clean Co(0001), surface Co atom (bonded to H and 9 Co; level with the adsorbate-free surface's top heavy atom; one of 2 alike) beside the adsorbed product of the step EtSH → SEt* + H* (EtSH dissociates at a bond to H), areal coverage of 1.19 per square nanometer
functional: PBEsol ΔSCF on r²SCAN+rVV10 geometries
remark: its lab check passed, but had no case like this; its calibration, in a metal, may not carry over; the product may have lower forms; about the mean of a spin-split line
Co 2p3/2 BE (vs. EF, one-point calibration to experiment): 778.23 eV

CoSi₂(111) without adsorbates, its outer trilayer consisting of one Co plane between two Si planes, surface Co atom (bonded to 6 Si, and to S of the adsorbate; level with the adsorbate-free surface's top heavy atom) beside reacted SF6 (split into F3S (on Co) and 3 × F (on Si)), areal coverage of 0.91 per square nanometer
functional: RPBE ΔSCF on r²SCAN+rVV10 geometries
remark: its lab check passed, but had no case like this; its calibration, in a metal, may not carry over; other products may be lower
Co 2p3/2 BE (vs. EF, one-point calibration to experiment): 779.39 eV